Calculated properties

PBEsol at r²SCAN's lattice gives the complex formed by an interstitial hydrogen atom and an interstitial hydrogen atom (H_i–H_i) in zircon (ZrSiO4) (defect charge 0, C2 point symmetry) a H-H bond distance at the defect site of 0.761 Å.